Simulation summary

(01-12) surface of α-AlF3 at its hexacoordinate site, reaction Al* + 3 F* + 2 SiBr4(g) → Al vacancy + AlFBr2(g) + 2 SiFBr3(g) at a top Al atom (originally bonded to 6 F), 1.92 nm² slab cell by RPBE//r²SCAN+rVV10 (remark: r2SCAN+rVV10 missed its lab check on which materials etch) => overall reaction energy per atom removed 2.79 eV
fluorinated monoclinic ZrO2(-111), with 18.0 F per nm², reaction Zr* + 4 F* + 4 iPrOH(g) → Zr vacancy + Zr(OiPr)4(g) + 4 HF(g) at a top Zr atom (originally bonded to 6 F; already out on the surface, 6.4 Å from its lattice site), in a rebuilt form of the surface, 1.33 nm² cell by r²SCAN+rVV10 (remark: this method missed its lab check on which materials etch; the surface has many rebuilt forms, and lower ones may exist; the surface is metastable, as it has a lower form) => overall reaction energy per atom removed 4.37 eV
(10-14) surface of MnCl2, reaction Mn* + 2 Cl* + NMe3(g) → Mn vacancy + MnCl2(NMe3)(g) at a top Mn atom (originally bonded to 5 Cl), 1.58 nm² slab cell by HSE06-D3(BJ)//r²SCAN+rVV10 (remark: not checked against measurements) => overall reaction energy per atom removed 1.84 eV
bulk LiF [Fm-3m], etch reaction LiF(s) + NH3(g) → Li(NH2)(g) + HF(g) by RPBE//r²SCAN+rVV10 (remark: only r2SCAN+rVV10 has a lab check's verdict) => overall reaction energy per atom removed 3.96 eV
(001) surface of SnF4, reaction Sn* + 4 F* + 2 THF(g) → Sn vacancy + SnF4(THF)2(g) at a top Sn atom (originally bonded to 6 F), 1.65 nm² slab cell by RPBE//r²SCAN+rVV10 (remark: not checked against measurements) => overall reaction energy per atom removed 0.70 eV
(111) surface of CdF2, reaction Cd* + 2 F* + Hacac(g) → Cd vacancy + CdF(acac)(g) + HF(g) at a top Cd atom (originally bonded to 7 F), 1.50 nm² slab cell by r²SCAN+rVV10 (remark: this method missed its lab check on which materials etch) => overall reaction energy per atom removed 4.41 eV
ZrF4 bulk phase [C2/c], etch reaction ZrF4(s) + 3 HNMe2(g) → ZrF(NMe2)3(g) + 3 HF(g) by rev-vdW-DF2//r²SCAN+rVV10 (remark: only r2SCAN+rVV10 has a lab check's verdict) => overall reaction energy per atom removed 5.29 eV
amorphous SiO2 bearing 1.4 free OH groups per nm², reaction Si* + 4 HCOOH(g) → Si vacancy holding 4 H + Si(HCOO)4(g) at a top Si atom (originally bonded to 4 O), 1.45 nm² slab cell by ωB97M-V//r²SCAN+rVV10 (remark: r2SCAN+rVV10 missed its lab check on which materials etch; a state may be metastable; another Si also takes a fifth neighbour, which the equation doesn't show; one patch of a glass that a learned potential made; the site is in a strained three-membered ring; the surface is metastable, as it has a lower form) => overall reaction energy per atom removed -1.54 eV
(10-10) surface of LaCl3, reaction La* + 3 Cl* + HBr(g) → La vacancy + LaCl2Br(g) + HCl(g) at a top La atom (originally bonded to 8 Cl), 1.96 nm² slab cell by RPBE//r²SCAN+rVV10 (remark: r2SCAN+rVV10 missed its lab check on which materials etch) => overall reaction energy per atom removed 2.16 eV
NiCl2(10-14) with one added NiCl2 unit, reaction Ni* + 2 Cl* + THF(g) → NiCl2(THF)(g) at the added Ni atom (originally bonded to 4 Cl), 1.44 nm² cell by r²SCAN+rVV10 (remark: not checked against measurements) => overall reaction energy per atom removed 0.41 eV
ZrF4 bulk phase [C2/c], etch reaction ZrF4(s) + 3 Hacnac(g) → ZrF(acnac)3(g) + 3 HF(g) (acnac = 4-iminopent-2-en-2-olate) by ωB97M-V//r²SCAN+rVV10 (remark: only r2SCAN+rVV10 has a lab check's verdict) => overall reaction energy per atom removed 2.87 eV
(110) surface of CuCl, reaction Cu* + Cl* + TMEDA(g) → Cu vacancy + CuCl(TMEDA)(g) (TMEDA = tetramethylethylenediamine) at a top Cu atom (originally bonded to 3 Cl), 1.60 nm² slab cell by ωB97M-V//r²SCAN+rVV10 (remark: not checked against measurements; the whole slab distorted, so it may not be the real surface) => overall reaction energy per atom removed 0.67 eV
Fe (bulk) [Im-3m], etch reaction Fe(s) + 2 HCl(g) + TMEDA(g) → FeCl2(TMEDA)(g) + H2(g) (TMEDA = tetramethylethylenediamine) by rev-vdW-DF2//r²SCAN+rVV10 (remark: only r2SCAN+rVV10 has a lab check's verdict) => overall reaction energy per atom removed -1.02 eV
a-HfF4, reaction Hf* + 4 F* + 4 SiH4(g) → Hf vacancy + HfH4(g) + 4 SiH3F(g) at a top Hf atom (originally bonded to 6 F), 1.39 nm² slab cell by RPBE//r²SCAN+rVV10 (remark: r2SCAN+rVV10 missed its lab check on which materials etch; one site of one small amorphous model) => overall reaction energy per atom removed 5.75 eV
MgO bulk phase [Fm-3m], etch reaction MgO(s) + 2 iPrOH(g) → Mg(OiPr)2(g) + H2O(g) by HSE06-D3(BJ)//r²SCAN+rVV10 (remark: only r2SCAN+rVV10 has a lab check's verdict) => overall reaction energy per atom removed 3.43 eV
fluorinated rutile SnO2(110), with 9.3 F per nm², reaction Sn* + 4 F* + 2 HBr(g) → Sn vacancy + SnF2Br2(g) + 2 HF(g) at a top Sn atom (originally bonded to 5 O and 1 F), 1.29 nm² cell by HSE06-D3(BJ)//r²SCAN+rVV10 (remark: r2SCAN+rVV10 missed its lab check on which materials etch; sensitive to the slab's thickness) => overall reaction energy per atom removed 4.37 eV
δ-ZnCl2(100) surface, reaction Zn* + 2 Cl* + 2 SMe2(g) → Zn vacancy + ZnCl2(SMe2)2(g) at a top Zn atom (originally bonded to 4 Cl), 1.82 nm² slab cell by HSE06-D3(BJ)//r²SCAN+rVV10 (remark: not checked against measurements) => overall reaction energy per atom removed 0.95 eV
GaF3(01-12) at its sixfold site, reaction Ga* + 3 F* + 2 Si(CH3)3(OCH3)(g) → Ga vacancy + GaF(OCH3)2(g) + 2 SiF(CH3)3(g) at a top Ga atom (originally bonded to 6 F), 2.01 nm² cell by r²SCAN+rVV10 (remark: this method missed its lab check on which materials etch) => overall reaction energy per atom removed 4.04 eV
CaF2(111), reaction Ca* + 2 F* + SiI4(g) → Ca vacancy + CaFI(g) + SiFI3(g) at a top Ca atom (originally bonded to 7 F), 1.52 nm² cell by rev-vdW-DF2//r²SCAN+rVV10 (remark: r2SCAN+rVV10 missed its lab check on which materials etch) => overall reaction energy per atom removed 5.20 eV
amorphous HfOF2, reaction Hf* + 4 F* + SiI4(g) → Hf vacancy + HfF3I(g) + SiFI3(g) at a top Hf atom (originally bonded to 6 F), 1.39 nm² cell by rev-vdW-DF2//r²SCAN+rVV10 (remark: r2SCAN+rVV10 missed its lab check on which materials etch; one site of one small amorphous model) => overall reaction energy per atom removed 2.11 eV
CoF2 bulk phase [P42/mnm], etch reaction CoF2(s) + 2 HCl(g) → CoCl2(g) + 2 HF(g) by RPBE//r²SCAN+rVV10 (remark: only r2SCAN+rVV10 has a lab check's verdict) => overall reaction energy per atom removed 0.53 eV
YF3(010) plus one YF3 unit, reaction Y* + 3 F* + 3 HCl(g) → YCl3(g) + 3 HF(g) at the added Y atom (originally bonded to 6 F), 1.66 nm² slab cell by HSE06-D3(BJ)//r²SCAN+rVV10 (remark: r2SCAN+rVV10 missed its lab check on which materials etch) => overall reaction energy per atom removed 3.27 eV
BaF2 bulk phase [Fm-3m], etch reaction BaF2(s) + NH3(g) → BaF2(NH3)(g) by RPBE//r²SCAN+rVV10 (remark: only r2SCAN+rVV10 has a lab check's verdict) => overall reaction energy per atom removed 2.29 eV
La2O3 bulk phase [P-3m1], etch reaction 1/2 La2O3(s) + 3 Hacnac(g) → La(acnac)3(g) + 1.5 H2O(g) (acnac = 4-iminopent-2-en-2-olate) by r²SCAN+rVV10 => overall reaction energy per atom removed 0.88 eV
SrF2 bulk phase [Fm-3m], etch reaction SrF2(s) + 2 NH3(g) → Sr(NH2)2(g) + 2 HF(g) by RPBE//r²SCAN+rVV10 (remark: only r2SCAN+rVV10 has a lab check's verdict) => overall reaction energy per atom removed 6.61 eV
Ni (bulk) [Fm-3m], etch reaction Ni(s) + Hhfac(g) → Ni(hfac)(g) + 0.5 H2(g) by rev-vdW-DF2//r²SCAN+rVV10 (remark: only r2SCAN+rVV10 has a lab check's verdict) => overall reaction energy per atom removed 2.32 eV
ZnF2(110) plus one ZnF2 unit, reaction Zn* + 2 F* + SiBr4(g) → ZnFBr(g) + SiFBr3(g) at the added Zn atom (originally bonded to 5 F), 1.65 nm² slab cell by rev-vdW-DF2//r²SCAN+rVV10 (remark: r2SCAN+rVV10 missed its lab check on which materials etch) => overall reaction energy per atom removed 0.53 eV
fluorinated anatase TiO2(101), with 10.3 F per nm², reaction Ti* + 4 F* + 2 H2(g) → Ti vacancy + TiH2F2(g) + 2 HF(g) at a top Ti atom (originally bonded to 4 O and 2 F), 1.16 nm² slab cell by HSE06-D3(BJ)//r²SCAN+rVV10 (remark: r2SCAN+rVV10 missed its lab check on which materials etch) => overall reaction energy per atom removed 7.49 eV
LaF3 bulk phase [P-3c1], etch reaction LaF3(s) + 3 Hacnac(g) → La(acnac)3(g) + 3 HF(g) (acnac = 4-iminopent-2-en-2-olate) by RPBE//r²SCAN+rVV10 (remark: only r2SCAN+rVV10 has a lab check's verdict) => overall reaction energy per atom removed 3.58 eV